Calculated properties

Compound, Space group, Case, Theory, Net magnetic moment [μB per atom], measured
TaMn6Al3As3, P-6m2, "-3.6% biaxial strain in the (0001) plane, other dimensions held", DFT-PBEsol, 0.75, -
Ca8MnSi2O14, C2, -, DFT (r2SCAN), 0.12, -
C1b MnPtSb, -, -, DFT (LDA), 1.33, saturation moment per atom = 1.32 μB (ground state)
Y2Mo2O7 pyrochlore, -, -, SCAN, 0.36, -